First-principles data

* InAl3P2As2 (Cm), (010) surface, 4.0 Å film: r2SCAN+D3(BJ) conduction band minimum below the vacuum level 3.62 eV
* Mg<sub>2</sub>SeTe (I-42d, #122), (110) slab, 4.4 Å film: optB86b-vdW conduction band minimum below the vacuum level 3.32 eV
* Mg<sub>2</sub>Pb<sub>2</sub>S<sub>5</sub>Sn (R-3m, #166), (11-20) slab, 5.9 Å film: r2SCAN meta-GGA conduction band minimum below the vacuum level 3.73 eV
* Cu2ZrS3 (C2/m), (001) surface, 12.8 Å film: r2SCAN meta-GGA conduction band minimum below the vacuum level 4.15 eV
* As<sub>2</sub>BaMgSr (Cmc2<sub>1</sub>, #36), (110) slab, 13.1 Å film: r2SCAN meta-GGA conduction band minimum below the vacuum level 1.68 eV
* BaCaTe4 (P4/nbm), (100) surface, 13.8 Å film: DFT-LDA conduction band minimum below the vacuum level 3.68 eV
* AlCl3, Zn substituting for Al in a sheet, 1 in 8: HISS conduction band minimum below the vacuum level 8.67 eV
* Ga<sub>2</sub>In<sub>2</sub>S<sub>3</sub>Se (Cm, #8), free-standing 2D crystal, 2 layers: SCAN (remark: doubtful) conduction band minimum below the vacuum level 4.41 eV
* BiSbSe3 (Pmn21), sheet, 3 layers: HSEsol (remark: doubtful) conduction band minimum below the vacuum level 4.11 eV
* CdHg<sub>4</sub>S<sub>2</sub>Se<sub>3</sub> (Imm2, #44), (100) slab, 6.4 Å film: HSE06 hybrid DFT conduction band minimum below the vacuum level 4.29 eV
* AuH<sub>2</sub>Li (R-3m, #166), (11-20) slab, 11.0 Å film: mTASK conduction band minimum below the vacuum level 2.62 eV
* CrInO<sub>3</sub> (R-3, #148), (10-11) slab, 8.6 Å film: HISS conduction band minimum below the vacuum level 3.97 eV
* alpha-LiNbO<sub>6</sub>W, (100) slab, 9.4 Å film: HSE06 hybrid DFT conduction band minimum below the vacuum level 4.38 eV
* KBH<sub>4</sub> (potassium tetrahydroborate) (P4<sub>2</sub>/nmc, #137), (100) slab, 4.6 Å film: r2SCAN meta-GGA conduction band minimum below the vacuum level 0.69 eV
* Ca<sub>2</sub>O<sub>4</sub>Zr (Pbam, #55), (100) slab, 5.7 Å film: HISS conduction band minimum below the vacuum level 2.82 eV
* AlBaGaTe<sub>4</sub>, film with its surfaces parallel to the (100) planes, about 8 Å thick (on the ordered crystal's own axes), with S for the outermost Te: DFT-LDA conduction band minimum below the vacuum level 3.56 eV
* CaMgS<sub>2</sub> (Cmcm, #63), (001) slab, 13.7 Å film: DFT (PBEsol) conduction band minimum below the vacuum level 2.08 eV
* 4H-AgI (P63mc), sheet, 4 layers: HISS conduction band minimum below the vacuum level 3.57 eV
* Ca<sub>2</sub>O<sub>8</sub>SnTi<sub>2</sub> (C2/m, #12), (110) slab, 10.5 Å film: DFT (PBEsol) conduction band minimum below the vacuum level 3.16 eV
* Al<sub>4</sub>As<sub>2</sub>PSb (I-42m, #121), (100) slab, 8.6 Å film: DFT-LDA conduction band minimum below the vacuum level 5.00 eV
* orthorhombic antiperovskite Ba<sub>3</sub>GeO, (100) slab, 11.3 Å film: sX-LDA conduction band minimum below the vacuum level 2.02 eV
* BeK<sub>2</sub>O<sub>2</sub> (P2<sub>1</sub>/c, #14), (010) slab, 5.7 Å film: HSEsol conduction band minimum below the vacuum level 0.55 eV
* Ag<sub>2</sub>CaSe<sub>4</sub>Te (Imma, #74), (110) slab, 5.7 Å film: DFT (PBEsol) conduction band minimum below the vacuum level 4.34 eV
* As<sub>4</sub>B<sub>2</sub>GaIn (P1, #1), (010) slab, 7.4 Å film: DFT (PBEsol) conduction band minimum below the vacuum level 4.58 eV
* MoN<sub>3</sub>Y (C2/c, #15), (001) slab, 8.6 Å film: r2SCAN meta-GGA conduction band minimum below the vacuum level 4.16 eV
* tetragonal cesium strontium chloride, (100) slab, 15.5 Å film: DFT (PBEsol) conduction band minimum below the vacuum level 2.11 eV
* HfTeH2 (R3m), (11-20) surface, 8.9 Å film: DFT (PBEsol) conduction band minimum below the vacuum level 3.88 eV
* ZrTiO<sub>4</sub> (zirconium titanate) (I4<sub>1</sub>md, #109), (110) slab, 7.1 Å film: r2SCAN+rVV10 conduction band minimum below the vacuum level 4.74 eV
* Se (selenium) (Pm-3m, #221), (111) slab, 9.7 Å film: r2SCAN+D3(BJ)-ATM conduction band minimum below the vacuum level 6.09 eV; vs measured: Se (P3121): electron affinity = 3.7 eV
* Al<sub>2</sub>SeSi (I-42d, #122), (110) slab, 8.0 Å film: HSE03 conduction band minimum below the vacuum level 4.14 eV
* In<sub>2</sub>PSb, film with its surfaces parallel to the (110) planes, about 9 Å thick, with As for the outermost P: HSE06 hybrid DFT conduction band minimum below the vacuum level 3.61 eV
* AgBrH<sub>3</sub>N (P2<sub>1</sub>/m, #11), (010) slab, 11.8 Å film: r2SCAN+D3(BJ)-ATM conduction band minimum below the vacuum level 2.58 eV